First-principles data

[HSE06 (partly with r²SCAN force constants) + T-matrix and Boltzmann transport] alpha-Al2O3 (R-3c), C on O's site, charge -1, 1 unpaired electron, no free-carrier scattering, averaged over directions (remark: the same calculation in r2SCAN missed its lab check on dopants that give free carriers; the defect's scattering is probably a little low; leaves out scattering by the defect's spin or reorientation): lattice thermal conductivity at 300 K (1e17 defects/cm³) = 37.3 W/(m K), lattice thermal conductivity at 300 K (1e18 defects/cm³) = 37.3 W/(m K), lattice thermal conductivity at 300 K (1e19 defects/cm³) = 37.0 W/(m K), lattice thermal conductivity at 300 K (1e20 defects/cm³) = 34.8 W/(m K), lattice thermal conductivity at 300 K (1e21 defects/cm³) = 25.9 W/(m K)
[HSE06 (partly with r²SCAN force constants) + T-matrix and Boltzmann transport] 3C-SiC, Cr incorporated on the Si sublattice, defect conc. 1E20/cm³, zero charge, 2 unpaired e⁻ (remark: the same calculation in r2SCAN missed its lab check; leaves out scattering by the defect's spin or reorientation; may not be converged in the phonon mesh; from a small supercell, whose images affect the defect strongly): lattice thermal conductivity at 300 K (with only the defect's mass change) = 358 W/(m K), lattice thermal conductivity at 300 K (with only the defect's force-constant change) = 395 W/(m K)
[HSE06 (partly with r²SCAN force constants) + T-matrix and Boltzmann transport] AlN (aluminum nitride), Se incorporated on the N sublattice, defect charge -1, conc. 1E20 cm-3, w/o free-carrier scattering, directional avg. (remark: the same calculation in r2SCAN missed its lab check on dopants that give free carriers; the defect's scattering is probably a little low): lattice thermal conductivity at 300 K (with only the defect's force-constant change) = 170 W/(m K)